First-principles data

Compound	Symmetry	Theory	Remark	Result
Pnma YCuS2(100) on I-42d CuInS2(101)	-	r2SCAN+rVV10	-	work of separation (WoS) 0.888 J/m2; shortest interfacial contact distance 2.47 angstrom; interface dipole barrier -0.316 eV
vertical LaOBr/PtS2 heterostructure of monolayers	-	HSE06 with r2SCAN's spin-orbit shift	-	computed band gap of the bottom layer 2.62 eV; computed band gap of the top layer 5.54 eV
orthorhombic perovskite BaTiO3(100) covered by cubic Ir(110)	-	r2SCAN+rVV10 with HSE06 band edges	this method failed a lab check: a barrier's change between two metals on one substrate	electron injection barrier 0.714 eV; hole injection barrier 2.80 eV
β-Al1.25In0.25Ga0.5O3/β-(Al0.375Ga0.625)2O3 interface, strained to β-Ga2O3 (001)	-	a dielectric-dependent hybrid+SOC	this method failed a lab check: barrier for holes	valence band offset ΔEv (positive if lower in the second layer) -0.194 eV
tetragonal SnO(001) covered by hexagonal Cr2AlC(0001)	-	r2SCAN+rVV10 with HSE06 band edges	this method failed a lab check: a barrier's change between two metals on one substrate	electron injection barrier -0.0634 eV; hole injection barrier 0.306 eV
cubic antiperovskite Ca3PN(110)/trigonal SiO2(01-11) heterostructure	-	r2SCAN+rVV10 with HSE06 band edges	-	valence band offset ΔEv (positive if lower in the substrate) 4.39 eV; conduction band offset ΔEc (positive if lower in the substrate) -1.86 eV
cubic SrO(100) on orthorhombic MgTi2O5(110)	-	r2SCAN+rVV10	-	work of separation (WoS) 1.16 J/m2; shortest interfacial contact distance 1.93 angstrom; interface dipole barrier -2.39 eV
Ba2HgIn3	Cm	r2SCAN	-	ΔEf -0.63 eV atom⁻¹